First-principles data

| crystal | symmetry | system | functional | Bader atomic charge at a single O site (distance to defect centre: 1.4 Å) [e] | Bader atomic charge at a single O site (distance to defect centre: 2.5 Å) [e] | Bader atomic charge at a single Hf site (distance to defect centre: 2.7 Å) [e] | Bader charge on a single O atom at 2.7 Å from the defect centre, the lower of 2 distinct values there [e] | q_Bader(O) for one atom 2.7 Å from the defect center (higher of 2 distinct values at this distance) [e] | mean QTAIM charge q(O) of 2 atoms 2.8 Å from the centre of the defect [e] |
|---|---|---|---|---|---|---|---|---|---|
| monoclinic HfO2 | P2_1/c, monoclinic | pair made of substitutional Sr on the Hf site and substitutional Ba on the Hf site, net charge -2, at the O lattice position having 3 Hf atoms 2.04 to 2.14 Å away | DFT (r2SCAN) | -0.70 | -1.34 | 2.56 | -1.30 | -0.76 | -1.33 |